Relaxed structures from a DFT study of interstitial N near the interface of amorphous Al2O3 on amorphous InGaZnO4

They can include metastable forms and reference structures, such as a clean host or a free molecule. Learned potentials proposed many of the starting structures, and made any amorphous part.

A periodic cell (Al52Ga20In20NO158Zn20, charge -3), relaxed in r2SCAN:
271
Lattice="11 0 0 0 11 0 0 0 25.6374" pbc="T T T"
O 7.606 9.496 0.167
O 0.316 9.925 0.17
Ga 8.298 3.769 0.303
In 2.567 3.955 0.479
O 5.709 7.177 0.602
Zn 3.594 0.555 0.692
Zn 7.075 0.281 0.761
O 8.967 5.356 1.037
In 9.441 9.105 1.031
O 5.854 3.237 1.149
Ga 5.693 5.296 1.072
In 3.581 7.524 1.075
O 1.398 7.732 1.095
In 10.962 6.151 1.183
O 3.839 5.397 1.262
O 3.364 9.802 1.544
O 3.083 2.22 1.615
O 9.077 2.688 1.595
Zn 10.983 2.888 1.637
O 0.39 0.964 1.7
Zn 1.481 9.667 1.811
O 0.949 4.463 2.138
O 5.82 0.327 2.312
O 8.758 10.672 2.352
O 9.632 7.552 2.496
Ga 5.804 2.152 2.578
O 6.392 5.544 2.84
Zn 8.427 5.838 2.92
Ga 10.338 0.315 3.067
O 4.286 7.686 3.075
Ga 2.832 2.046 3.419
O 0.372 9.732 3.428
Zn 8.874 2.895 3.528
In 4.279 9.873 3.466
O 1.042 6.715 3.624
O 7.167 2.128 3.819
O 4.576 2.716 3.872
Ga 10.72 7.977 3.945
Zn 4.979 4.73 3.994
Ga 1.308 4.872 3.956
O 2.897 0.353 4.061
In 7.363 10.957 4.124
O 9.363 4.605 4.202
O 1.585 3.001 4.318
Zn 2.856 7.128 4.276
In 6.031 7.329 4.331
O 6.05 9.383 4.369
O 10.088 1.478 4.459
O 3.177 5.196 4.555
O 7.944 6.946 5.013
Zn 1.604 10.183 4.963
O 2.966 8.836 5.135
O 8.784 10.085 5.386
Ga 5.653 2.448 5.512
O 6.141 4.247 5.551
Zn 0.122 2.933 5.664
O 10.709 8.161 5.732
O 6.376 0.831 5.851
O 0.818 4.937 5.861
In 8.315 5.048 5.944
O 5.005 6.83 6.134
In 2.758 4.141 6.424
In 9.789 0.486 6.52
O 4.072 2.395 6.595
In 8.707 8.331 6.637
Zn 0.287 6.565 6.733
O 0.952 10.842 6.657
O 9.734 2.614 7.024
In 3.823 8.284 6.998
Zn 2.671 0.951 7.086
O 1.483 2.605 7.188
Zn 5.67 5.401 7.348
O 9.429 6.357 7.366
O 4.085 10.407 7.356
O 1.69 7.699 7.655
In 6.249 10.866 7.665
O 7.458 4.503 7.786
O 6.987 8.873 7.808
Ga 0.772 9.345 7.798
O 8.282 0.525 8.04
O 3.967 4.554 8.119
O 9.995 9.456 8.171
In 8.051 2.604 8.479
O 6.01 1.923 8.606
Ga 4.322 2.692 8.554
In 0.211 3.064 8.788
Zn 8.649 5.577 8.993
O 3.203 1.188 9.13
O 4.141 8.356 9.117
O 5.829 6.129 9.223
O 1.835 9.775 9.346
Ga 3.777 10.238 9.261
O 9.416 3.834 9.642
In 6.281 8.137 9.633
O 10.801 1.218 9.7
Zn 1.996 7.697 9.666
In 9.285 10.789 9.781
O 5.563 10.479 9.926
O 1.691 3.868 10.014
Zn 1.495 0.51 10.139
Ga 4.471 5.269 10.098
O 8.178 6.975 10.286
O 4.505 3.383 10.372
Zn 6.083 1.391 10.543
O 0.329 6.863 10.513
O 8.035 1.443 10.55
O 3.045 6.422 10.703
Ga 9.743 7.542 11.133
Ga 2.867 2.941 11.176
O 9.857 9.473 11.295
In 9.241 2.726 11.62
In 1.234 5.296 11.602
O 2.144 1.357 11.723
Zn 7.215 5.914 11.769
O 3.349 9.368 11.758
O 5.257 5.841 11.869
Ga 4.163 7.489 11.854
O 5.825 8.463 11.922
Zn 5.07 10.334 12.09
O 10.931 3.672 12.218
O 5.221 1.238 12.26
O 8.086 4.337 12.377
O 2.817 4.156 12.537
O 10.159 1.059 12.91
N 9.38 7.404 13.031
Ga 0.986 1.293 13.127
O 7.896 7.272 13.145
Ga 10.101 9.198 13.17
Zn 4.338 4.864 13.376
Ga 2.454 9.166 13.36
O 3.41 7.392 13.508
O 0.776 8.342 13.499
Ga 5.92 2.017 13.722
O 0.745 5.538 13.748
Ga 6.562 8.392 13.715
O 7.762 2.139 13.945
Al 0.026 3.976 13.945
O 5.861 3.836 14.024
O 1.621 10.789 13.965
Al 7.777 3.993 14.076
O 6.332 10.158 14.051
O 1.008 2.592 14.406
Al 0.675 6.991 14.651
O 9.569 9.94 14.741
In 9.322 1.051 14.88
O 9.509 3.838 14.876
O 7.5 5.463 15.126
O 5.745 7.554 15.248
O 3.226 9.253 15.153
O 4.143 5.661 15.339
Al 3.708 7.493 15.325
O 5.31 1.402 15.407
Al 6.226 10.89 15.648
Al 2.02 10.432 15.684
Al 5.838 5.624 15.823
O 2.031 6.791 15.751
O 10.331 7.203 15.77
O 3.082 3.393 15.884
Al 8.739 6.434 16.006
Al 2.502 5.065 16.105
Al 1.428 2.526 16.154
Al 9.898 8.929 16.196
O 7.836 0.276 16.278
O 8.222 8.158 16.339
O 2.273 0.996 16.356
Al 4.601 2.719 16.439
O 0.721 4.258 16.428
O 0.566 9.642 16.402
O 10.567 1.867 16.522
Al 9.865 3.575 16.709
O 5.745 4.051 16.801
O 5.589 9.718 16.79
Al 6.549 8.161 16.914
O 8.092 2.798 17.244
O 8.958 5.136 17.232
O 4.003 7.663 17.313
O 6.621 6.337 17.4
Al 7.296 4.326 17.608
O 2.79 10.164 17.749
Al 7.901 1.149 17.8
Al 4.254 9.304 17.848
O 2.619 5.227 17.884
O 4.31 1.91 17.968
O 1.567 2.535 18.139
Al 1.056 9.573 18.102
Al 2.66 1.039 18.19
Al 2.779 6.888 18.347
Al 1.147 4.321 18.488
O 10.178 9.072 18.48
O 10.303 3.479 18.553
O 1.399 7.938 18.59
O 6.496 0.515 18.669
Al 10.901 1.78 18.68
O 6.784 8.481 18.701
O 9.333 0.8 18.773
O 0.873 0.177 18.857
O 0.117 5.743 18.852
Al 7.217 6.763 19.14
Al 9.471 5.028 19.216
O 7.482 4.713 19.336
Al 10.704 7.414 19.253
O 8.951 6.821 19.358
Al 5.13 1.481 19.502
O 4.595 9.328 19.638
Al 9.506 10.276 19.639
Al 6.412 9.943 19.791
O 3.352 0.856 19.935
O 3.486 6.759 19.968
O 1.856 4.266 20.297
O 5.967 6.37 20.346
O 0.446 1.887 20.487
O 6.008 2.777 20.455
O 8.025 10.152 20.508
Al 0.998 0.18 20.734
Al 6.17 4.602 20.77
Al 4.88 7.746 20.758
O 2.076 9.729 20.827
O 5.595 0.322 20.896
O 9.79 4.697 20.946
Al 2.956 5.456 21.021
O 0.123 7.458 20.98
Al 3.776 10.415 20.98
O 10.47 10.333 21.073
Al 1.315 3.024 21.437
O 6.246 8.751 21.455
O 4.382 4.544 21.592
Al 6.615 1.639 21.823
Al 0.084 5.77 21.804
Al 1.678 8.159 21.755
O 3.653 8.307 21.996
O 1.864 6.29 22.137
Al 7.614 9.609 22.141
O 8.277 2.331 22.231
O 7.197 4.849 22.283
Al 8.875 4.192 22.381
O 1.037 0.418 22.543
O 2.702 2.451 22.463
O 0.492 4.002 22.627
O 3.892 10.936 22.773
Al 4.153 3.361 22.895
Al 10.628 10.222 22.873
O 7.008 0.094 23.006
O 9.082 9.069 22.985
O 5.624 2.396 23.111
O 9.805 5.941 23.074
O 0.78 8.827 23.248
Al 2.495 0.866 23.306
O 5.036 6.441 23.501
Al 4.168 7.915 23.621
Al 6.582 5.761 23.687
Al 9.294 7.454 23.761
Al 5.375 10.834 23.766
Al 8.727 1.734 23.86
O 10.013 0.537 24.153
O 9.328 3.551 24.16
O 7.586 7.165 24.164
O 5.384 9.119 24.235
Al 0.108 3.962 24.316
O 4.062 3.48 24.654
O 2.846 8.036 24.734
O 2.182 0.583 24.968
Al 5.723 2.645 25.013
Al 1.063 8.382 24.993
O 6.691 4.602 25.055
O 5.219 0.829 25.222
O 7.527 1.965 25.162
O 0.998 5.179 25.19
O 10.284 7.668 25.209
Al 6.587 8.232 25.195
O 0.576 2.592 25.314
Al 0.467 0.759 25.485

A periodic cell (Al52Ga20In20NO158Zn20, charge -2, net moment 1 μB), relaxed in r2SCAN:
271
Lattice="11 0 0 0 11 0 0 0 25.6374" pbc="T T T"
O 7.606 9.499 0.174
O 0.309 9.931 0.191
Ga 8.3 3.778 0.316
In 2.572 3.958 0.49
O 5.709 7.18 0.606
Zn 3.594 0.554 0.695
Zn 7.08 0.285 0.762
In 9.441 9.11 1.031
Ga 5.697 5.301 1.077
O 8.978 5.361 1.052
In 3.585 7.527 1.075
O 1.404 7.741 1.104
O 5.867 3.242 1.158
In 10.971 6.158 1.189
O 3.843 5.4 1.276
O 3.095 2.22 1.619
O 9.084 2.689 1.598
Zn 10.988 2.893 1.647
O 3.371 9.804 1.553
O 0.403 0.972 1.716
Zn 1.489 9.675 1.817
O 0.958 4.465 2.142
O 5.832 0.328 2.324
O 8.765 10.68 2.351
O 9.639 7.563 2.493
Ga 5.81 2.155 2.583
O 6.397 5.551 2.845
Zn 8.436 5.851 2.929
Ga 10.342 0.319 3.071
O 4.297 7.689 3.075
Ga 2.842 2.046 3.419
O 0.38 9.74 3.43
Zn 8.879 2.902 3.526
In 4.292 9.876 3.468
O 1.043 6.713 3.617
O 7.174 2.137 3.821
O 4.583 2.723 3.875
Ga 10.731 7.984 3.936
Zn 4.985 4.734 3.99
Ga 1.318 4.872 3.957
O 2.919 0.359 4.074
In 7.366 10.96 4.112
O 9.377 4.606 4.205
O 1.602 3.005 4.322
Zn 2.854 7.131 4.254
In 6.033 7.33 4.33
O 6.056 9.383 4.385
O 10.099 1.487 4.462
O 3.188 5.205 4.56
O 7.956 6.944 4.983
Zn 1.614 10.19 4.955
O 2.966 8.832 5.124
O 8.797 10.095 5.363
Ga 5.664 2.458 5.505
O 6.152 4.255 5.552
Zn 0.132 2.94 5.653
O 10.72 8.161 5.722
O 6.378 0.838 5.838
O 0.83 4.936 5.861
In 8.312 5.051 5.933
O 5.028 6.824 6.147
In 2.775 4.145 6.422
In 9.806 0.488 6.506
O 4.092 2.406 6.607
In 8.714 8.337 6.601
Zn 0.287 6.561 6.721
O 0.969 10.845 6.651
O 9.742 2.628 7.022
In 3.817 8.271 6.977
Zn 2.688 0.951 7.07
O 1.502 2.611 7.18
O 4.101 10.39 7.344
Zn 5.68 5.403 7.364
O 9.424 6.367 7.351
O 1.691 7.684 7.646
In 6.252 10.856 7.631
O 7.461 4.516 7.786
O 6.994 8.868 7.767
Ga 0.782 9.338 7.779
O 8.277 0.537 8.014
O 3.975 4.558 8.141
O 9.998 9.463 8.126
In 8.048 2.614 8.453
O 6.015 1.909 8.626
Ga 4.326 2.679 8.569
In 0.209 3.063 8.756
Zn 8.654 5.605 8.978
O 3.22 1.164 9.112
O 4.142 8.323 9.097
Ga 3.782 10.213 9.242
O 5.863 6.107 9.282
O 1.851 9.751 9.329
O 10.825 1.208 9.626
O 9.422 3.865 9.637
In 6.275 8.149 9.588
Zn 2.007 7.668 9.654
In 9.303 10.806 9.728
O 5.58 10.422 9.924
O 1.657 3.829 10.05
Zn 1.503 0.5 10.098
Ga 4.442 5.258 10.08
O 8.192 7.015 10.286
O 4.478 3.381 10.393
Zn 6.116 1.337 10.531
O 8.071 1.458 10.547
O 0.314 6.802 10.479
O 3.028 6.388 10.711
Ga 9.8 7.644 11.012
O 10.082 9.5 11.142
Ga 2.863 2.926 11.211
In 9.175 2.841 11.58
In 1.165 5.218 11.593
O 2.176 1.311 11.696
Zn 7.166 5.944 11.677
O 3.371 9.319 11.746
O 5.238 5.814 11.901
Ga 4.156 7.451 11.868
O 5.849 8.414 11.991
Zn 5.066 10.297 12.066
O 5.24 1.196 12.235
O 10.931 3.443 12.345
O 8.129 4.478 12.392
O 2.757 4.125 12.602
N 9.159 7.917 12.828
O 10.264 0.623 12.931
Ga 1.021 1.242 13.092
Ga 10.217 9.659 13.091
O 8.011 7.373 13.262
Zn 4.34 4.798 13.384
O 0.709 8.43 13.436
Ga 2.462 9.152 13.355
O 3.359 7.366 13.503
O 0.471 5.594 13.584
Ga 5.967 1.951 13.695
O 7.836 2.115 13.779
Ga 6.506 8.411 13.777
O 5.891 3.774 13.988
O 1.732 10.783 13.98
Al 0.048 3.952 14.094
Al 7.764 4 14.053
O 6.325 10.177 14.088
O 0.935 2.445 14.42
Al 0.658 7.021 14.532
O 9.519 9.97 14.79
In 9.325 1.067 14.908
O 9.434 3.757 14.892
O 7.474 5.488 15.097
O 3.236 9.205 15.171
O 4.135 5.642 15.339
Al 3.668 7.455 15.325
O 5.742 7.546 15.28
O 5.321 1.41 15.394
O 1.977 6.736 15.649
O 10.251 7.197 15.572
Al 2.05 10.398 15.714
Al 6.206 10.894 15.688
Al 5.825 5.641 15.846
O 3.074 3.373 15.859
Al 8.704 6.436 16.012
Al 1.426 2.5 16.139
O 0.673 4.25 16.089
Al 2.452 5.035 16.074
Al 9.9 8.907 16.121
O 7.803 0.337 16.286
O 2.262 0.977 16.377
Al 4.6 2.718 16.429
O 8.238 8.154 16.404
O 0.569 9.586 16.399
O 10.555 1.867 16.58
Al 9.833 3.574 16.713
O 5.747 4.054 16.793
O 5.579 9.7 16.818
Al 6.562 8.165 16.954
O 8.958 5.149 17.226
O 8.092 2.817 17.291
O 3.955 7.619 17.313
O 6.626 6.331 17.416
Al 7.285 4.341 17.631
O 2.777 10.142 17.739
Al 7.888 1.162 17.829
O 2.515 5.21 17.851
Al 4.227 9.263 17.853
O 4.306 1.914 17.963
O 1.565 2.584 18.099
Al 1.033 9.565 18.114
Al 2.651 1.04 18.191
Al 2.75 6.854 18.373
O 10.34 3.517 18.535
Al 10.892 1.782 18.638
O 1.396 7.929 18.608
O 10.204 9.083 18.553
O 6.485 0.511 18.68
Al 1.165 4.303 18.662
O 6.773 8.469 18.732
O 0.887 0.2 18.837
O 9.325 0.811 18.792
O 0.13 5.747 18.909
Al 9.471 5.039 19.24
Al 7.221 6.759 19.173
Al 10.705 7.429 19.299
O 7.491 4.724 19.354
O 8.956 6.825 19.375
Al 5.122 1.484 19.505
O 4.577 9.313 19.642
Al 9.493 10.29 19.666
Al 6.396 9.941 19.809
O 3.342 0.863 19.93
O 3.485 6.718 19.974
O 1.893 4.245 20.359
O 5.963 6.364 20.365
O 0.46 1.915 20.456
O 6.008 2.776 20.461
O 8.009 10.157 20.522
Al 0.995 0.202 20.727
Al 6.169 4.598 20.797
Al 4.873 7.742 20.765
O 2.063 9.742 20.835
O 5.576 0.321 20.901
O 9.795 4.692 20.963
O 0.116 7.468 21.023
Al 3.767 10.421 20.981
Al 2.971 5.46 21.086
O 10.464 10.37 21.089
Al 1.314 2.995 21.488
O 6.233 8.752 21.464
O 4.396 4.541 21.627
Al 6.617 1.633 21.832
Al 0.08 5.774 21.837
Al 1.673 8.175 21.78
O 3.637 8.295 21.997
O 8.278 2.331 22.245
O 1.856 6.294 22.167
Al 7.607 9.605 22.155
O 7.2 4.849 22.299
Al 8.876 4.19 22.4
O 1.031 0.467 22.535
O 2.714 2.45 22.493
O 0.486 3.998 22.648
O 3.885 10.926 22.779
Al 4.164 3.354 22.922
Al 10.626 10.247 22.882
O 7.001 0.093 23.009
O 9.085 9.076 22.99
O 5.629 2.386 23.125
O 9.796 5.939 23.094
Al 2.495 0.859 23.319
O 0.79 8.866 23.264
O 5.035 6.447 23.505
Al 4.167 7.921 23.626
Al 6.583 5.768 23.699
Al 9.292 7.462 23.77
Al 5.371 10.837 23.773
Al 8.729 1.739 23.875
O 10.017 0.543 24.168
O 9.329 3.55 24.179
O 7.584 7.176 24.169
O 5.382 9.123 24.24
Al 0.108 3.962 24.338
O 4.075 3.482 24.676
O 2.845 8.041 24.739
O 2.177 0.567 24.976
Al 5.729 2.64 25.028
Al 1.064 8.397 25.004
O 6.7 4.612 25.069
O 5.218 0.827 25.233
O 7.527 1.961 25.174
O 1.003 5.183 25.201
O 10.29 7.675 25.211
Al 6.584 8.238 25.201
O 0.588 2.594 25.328
Al 0.468 0.763 25.502

A periodic cell (Al52Ga20In20NO158Zn20, charge -1), relaxed in r2SCAN:
271
Lattice="11 0 0 0 11 0 0 0 25.6374" pbc="T T T"
O 7.576 9.478 0.212
O 0.285 9.911 0.236
Ga 8.305 3.753 0.31
In 2.57 3.935 0.487
Zn 6.94 0.248 0.671
Zn 3.556 0.529 0.669
O 5.719 7.191 0.683
In 9.412 9.083 1.043
Ga 5.69 5.295 1.074
O 8.962 5.328 1.109
In 3.577 7.504 1.075
O 1.387 7.711 1.132
O 5.835 3.218 1.173
In 10.944 6.138 1.169
O 3.834 5.379 1.3
O 3.076 2.188 1.641
O 9.081 2.659 1.608
Zn 10.985 2.882 1.64
O 3.34 9.805 1.591
O 0.4 0.958 1.739
Zn 1.462 9.63 1.845
O 0.923 4.463 2.179
O 5.816 0.276 2.339
O 9.632 7.54 2.532
O 8.791 10.587 2.459
Ga 5.788 2.105 2.572
O 6.371 5.529 2.872
Zn 8.431 5.805 2.969
Ga 10.364 0.288 3.09
O 4.262 7.675 3.092
Ga 2.822 2.001 3.436
Zn 8.847 2.853 3.511
O 0.393 9.713 3.5
In 4.249 9.857 3.495
O 1.025 6.696 3.718
O 7.149 2.073 3.825
O 4.577 2.654 3.894
Zn 4.965 4.666 3.981
Ga 1.308 4.848 3.979
Ga 10.714 7.971 3.977
In 7.363 10.901 4.122
O 2.876 0.334 4.155
O 9.339 4.531 4.257
Zn 2.85 7.091 4.284
In 5.999 7.294 4.293
O 1.596 2.976 4.352
O 6.017 9.358 4.428
O 10.08 1.438 4.493
O 3.178 5.155 4.566
O 7.896 6.855 4.991
O 2.932 8.809 5.134
Zn 1.577 10.166 5.064
Ga 5.689 2.394 5.514
O 6.144 4.204 5.541
O 8.729 10.036 5.485
Zn 0.102 2.911 5.671
O 10.61 8.107 5.776
O 6.546 0.852 5.932
O 0.826 4.881 5.902
In 8.259 4.943 5.968
O 5.007 6.797 6.115
In 2.761 4.028 6.397
In 9.721 0.515 6.513
O 4.114 2.315 6.593
In 8.617 8.2 6.587
Zn 0.262 6.516 6.737
O 0.764 10.711 6.739
O 9.688 2.602 7.023
In 3.83 8.264 6.957
Zn 2.71 0.896 7.112
O 1.469 2.488 7.172
O 4.104 10.371 7.305
Zn 5.632 5.364 7.364
O 9.381 6.268 7.359
O 1.676 7.674 7.617
In 6.333 10.797 7.679
O 7.417 4.4 7.805
O 6.981 8.77 7.771
Ga 0.723 9.276 7.933
O 3.962 4.493 8.047
O 8.409 0.373 8.181
In 8.077 2.517 8.545
O 6.056 1.863 8.636
Ga 4.378 2.672 8.557
O 10.059 9.028 8.733
In 0.234 3 8.818
Zn 8.577 5.476 9.008
O 3.284 1.132 9.108
O 4.149 8.304 9.053
O 5.845 6.088 9.234
Ga 3.837 10.194 9.224
O 1.904 9.74 9.342
O 10.916 1.058 9.534
O 9.437 3.773 9.648
Zn 2.139 7.628 9.599
In 6.274 8.11 9.649
O 5.666 10.382 9.788
O 1.653 3.895 10.009
Zn 1.613 0.474 10.148
In 9.344 10.865 10.082
Ga 4.546 5.252 10.227
O 8.244 7.005 10.182
Ga 9.893 7.869 10.275
O 4.49 3.379 10.352
O 0.413 6.905 10.407
Zn 6.109 1.26 10.547
O 8.061 1.474 10.601
O 3.089 6.401 10.724
Ga 2.841 3.003 11.182
O 9.661 9.3 11.464
In 1.183 5.356 11.646
O 2.154 1.4 11.691
O 3.334 9.375 11.749
In 9.21 2.805 11.757
Zn 7.287 5.998 11.77
O 5.3 5.854 11.908
Ga 4.162 7.48 11.889
O 5.797 8.476 11.866
O 5.22 1.189 12.215
O 10.903 3.79 12.289
O 7.993 4.368 12.348
Zn 4.99 10.308 12.277
O 2.832 4.231 12.506
O 10.152 1.074 12.746
O 7.794 7.39 13.036
Ga 0.963 1.269 13.073
Ga 9.956 8.804 13.287
Zn 4.345 4.852 13.438
Ga 2.409 9.161 13.358
O 3.421 7.431 13.533
O 0.761 8.292 13.498
Ga 5.938 1.964 13.685
O 7.794 2.129 13.83
O 0.805 5.612 13.763
N 9.074 7.189 13.758
Ga 6.458 8.377 13.752
O 1.642 10.801 13.92
O 5.829 3.754 13.982
O 6.222 10.158 14.041
Al 0.083 4.047 14.072
Al 7.708 4.017 14.064
O 0.993 2.547 14.341
Al 0.761 7.021 14.748
O 9.615 9.946 14.703
In 9.348 1.032 14.811
O 9.451 3.868 14.811
O 7.382 5.487 15.079
O 3.217 9.286 15.148
O 4.145 5.681 15.322
O 5.705 7.604 15.303
O 5.314 1.41 15.381
Al 3.729 7.539 15.368
Al 8.814 6.548 15.604
Al 2.021 10.482 15.652
Al 6.211 10.903 15.659
O 3.092 3.409 15.835
O 2.094 6.828 15.831
Al 5.808 5.706 15.893
O 10.458 7.294 15.877
Al 1.424 2.549 16.092
O 0.696 4.291 16.131
Al 2.499 5.067 16.087
O 7.832 0.327 16.23
Al 9.91 8.982 16.24
O 2.281 1.035 16.334
O 8.232 8.202 16.301
Al 4.626 2.764 16.398
O 0.579 9.734 16.395
O 10.553 1.918 16.48
Al 9.829 3.648 16.646
O 5.749 4.097 16.795
O 5.607 9.742 16.818
Al 6.606 8.199 16.948
O 8.961 5.24 17.094
O 8.097 2.869 17.214
O 3.993 7.692 17.334
O 6.566 6.391 17.442
Al 7.334 4.438 17.539
Al 7.907 1.215 17.754
O 2.815 10.222 17.761
O 4.324 1.963 17.935
O 2.564 5.221 17.87
Al 4.257 9.329 17.857
O 1.558 2.602 18.08
Al 1.077 9.634 18.081
Al 2.676 1.1 18.157
Al 2.741 6.901 18.318
O 10.172 9.133 18.445
O 10.332 3.557 18.486
Al 10.893 1.826 18.614
Al 1.167 4.335 18.612
O 1.397 7.999 18.589
O 6.513 0.577 18.657
O 9.33 0.851 18.742
O 6.814 8.532 18.731
O 0.882 0.231 18.84
O 0.155 5.785 18.893
Al 7.234 6.797 19.142
Al 9.477 5.093 19.169
Al 10.707 7.472 19.231
O 7.51 4.776 19.299
O 8.971 6.873 19.353
Al 5.151 1.556 19.469
Al 9.495 10.326 19.613
O 4.601 9.375 19.651
Al 6.421 10.004 19.779
O 3.363 0.947 19.914
O 3.476 6.769 19.943
O 1.882 4.263 20.341
O 0.438 1.935 20.448
O 5.986 6.417 20.371
O 6.022 2.836 20.461
O 8.024 10.211 20.516
Al 0.987 0.225 20.707
Al 4.87 7.787 20.74
Al 6.201 4.651 20.761
O 5.598 0.387 20.888
O 9.788 4.738 20.915
O 2.104 9.793 20.855
Al 3.789 10.519 20.937
Al 2.963 5.493 21.039
O 0.123 7.525 20.975
O 10.471 10.356 21.05
Al 1.296 3.023 21.464
O 6.22 8.803 21.489
O 4.391 4.597 21.635
Al 1.686 8.191 21.749
Al 6.618 1.688 21.817
Al 0.058 5.824 21.763
O 3.629 8.235 22.015
O 1.824 6.291 22.137
Al 7.614 9.64 22.133
O 8.29 2.354 22.251
O 7.219 4.862 22.298
Al 8.915 4.21 22.372
O 1.001 0.479 22.53
O 2.69 2.476 22.501
O 0.409 3.968 22.633
Al 10.624 10.243 22.848
O 3.883 10.951 22.759
Al 4.151 3.386 22.904
O 7.011 0.12 23.024
O 9.078 9.09 22.99
O 5.624 2.418 23.127
O 9.803 5.96 23.068
Al 2.475 0.867 23.298
O 0.783 8.865 23.269
O 5.047 6.444 23.649
Al 4.154 7.907 23.638
Al 6.601 5.754 23.706
Al 5.365 10.83 23.736
Al 9.29 7.471 23.753
Al 8.708 1.725 23.871
O 10.008 0.537 24.187
O 9.318 3.554 24.22
O 7.597 7.163 24.201
Al 0.105 3.937 24.33
O 5.36 9.128 24.264
O 4.06 3.478 24.679
O 2.834 8.042 24.77
O 2.153 0.537 24.96
Al 5.716 2.65 25.017
Al 1.05 8.393 25.005
O 6.699 4.605 25.102
O 5.202 0.814 25.225
O 7.507 1.956 25.183
O 0.995 5.153 25.217
O 10.273 7.663 25.225
Al 6.559 8.212 25.201
O 0.596 2.58 25.349
Al 0.446 0.743 25.497
